DFT results

crystal & case & method & remark & ΔH$_{rxn}$(298 K) [eV] \\
\hline
reaction TaCp(CO)4(g) + 2/3 Si3H8(g) → TaSi2(s) + 5/2 C2H4(g) + 4 CO(g) + 1/6 H2(g) & - & ωB97M(2) with measured sublimation enthalpies and rev-vdW-DF2's formation energy of the solid & the same calculation in ωB97M-V missed its lab check & 0.95 \\
reaction MoHCp(CO)3(g) + 5 NH3(g) → Mo(s) + 5 HCN(g) + 3 CO(g) + 8 H2(g) & - & ωB97M-V with measured sublimation enthalpies & this method missed its lab check & 9.52 \\
reaction Ir(EtCp)(chd)(g) + 69/2 H2O2(g) → Ir(s) + 13 CO2(g) + 43 H2O(g) & chd: 1,3-cyclohexadiene & CCSD(T) with measured sublimation enthalpies & - & -114.45 \\
reaction Rh(C2H4)2Cp(g) + 15/2 H2(g) → Rh(s) + 2 C2H4(g) + 5 CH4(g) & - & ωB97M-V with measured sublimation enthalpies & this method missed its lab check & -5.77 \\
reaction RuOF4(g) + 1/2 CH3CH(CH3)OH(g) → Ru(s) + 3/2 CF2O(g) + 3/2 H2(g) + HF(g) & - & ωB97M-V with measured sublimation enthalpies & this method missed its lab check & -3.71 \\
reaction Al(CH3CH(CH2)CH3)3(g) + Rh(CH2CHCH2)3(g) → RhAl(s) + 3 CH3C(CH2)CH3(g) + 3 CH2CCH2(g) + 3 H2(g) & - & CCSD(T) with measured sublimation enthalpies and rev-vdW-DF2's formation energy of the solid & - & 3.14 \\
reaction NiCp2(g) + SiH4(g) → NiSi(s) + 2 CpH(g) + H2(g) & - & ωB97M(2) with measured sublimation enthalpies and rev-vdW-DF2's formation energy of the solid & the same calculation in ωB97M-V missed its lab check & -1.02 \\
reaction 3 Rh(acac)(CO)2(g) + 8 SiH2I2(g) → Rh3Si4(s) + 4 SiI4(g) + 3 CH3CCH(g) + 3 CH2CO(g) + 6 CO(g) + 13/2 H2(g) + 3 H2O(g) & acac: acetylacetonate & ωB97M-V with measured sublimation enthalpies and rev-vdW-DF2's formation energy of the solid & this method missed its lab check & 3.62 \\
reaction Ir(CH2CHCH2)(CO)3(g) + 2 Al(CH3)2Cl(g) → IrAl(s) + Al(CH3)Cl2(g) + CH3CHCH2(g) + 3/2 C2H2(g) + 3 CO(g) + 5/2 H2(g) & - & ωB97M-V with measured sublimation enthalpies and rev-vdW-DF2's formation energy of the solid & this method missed its lab check & 3.35 \\
reaction Mo(N(CH3)2)4(g) + 2/3 Si3H8(g) → MoSi2(s) + 4 HN(CH3)2(g) + 2/3 H2(g) & - & ωB97M(2) with measured sublimation enthalpies and rev-vdW-DF2's formation energy of the solid & the same calculation in ωB97M-V missed its lab check & -3.99 \\
the reaction Ti(N(CH3)2)3Cp(g) + 2/3 Si3H8(g) → TiSi2(s) + 3 CH3NCH2(g) + 5/2 C2H4(g) + 5/3 H2(g) & - & CCSD(T) with measured sublimation enthalpies and rev-vdW-DF2's formation energy of the solid & - & 3.06 \\
gas-to-solid reaction forming one RuAl2(s) from RuCl2(CO)3(g) and 4 Al(CH3)3(g), with 2 Al(CH3)2Cl(g), 3 CO(g) and 8 CH3(g) as by-products & - & CCSD(T) with measured sublimation enthalpies and rev-vdW-DF2's formation energy of the solid & - & 9.96 \\
reaction 3 IrCl(CO)3(g) + 13/6 Si3H8(g) → Ir3Si5(s) + 3/2 SiCl2(g) + 9 CO(g) + 26/3 H2(g) & - & ωB97M(2) with measured sublimation enthalpies and rev-vdW-DF2's formation energy of the solid & the same calculation in ωB97M-V missed its lab check & -1.13 \\
reaction 31 Ni(Me-amd)2(g) + 12 SiH4(g) → Ni31Si12(s) + 62 CH3NC(CH3)NCH2(g) + 55 H2(g) & Me-amd: N,N'-dimethylacetamidinate & ωB97M-V with measured sublimation enthalpies and rev-vdW-DF2's formation energy of the solid & this method missed its lab check & 19.42 \\
reaction 2 Ru(dmbd)(CO)3(g) + 3 SiH4(g) → Ru2Si3(s) + 4 CH3CCH(g) + 6 CO(g) + 8 H2(g) & dmbd: 2,3-dimethylbutadiene & ωB97M-V with measured sublimation enthalpies and rev-vdW-DF2's formation energy of the solid & this method missed its lab check & 6.21 \\
reaction Ni(dmap)2(g) + 2 SiH3Cl(g) → NiSi2(s) + 2 CH3N(CH3)CH2C(CH3)O(g) + 3 H2(g) + 2 HCl(g) & dmap: 1-dimethylamino-2-propoxide & ωB97M-V with measured sublimation enthalpies and rev-vdW-DF2's formation energy of the solid & this method missed its lab check & 0.84 \\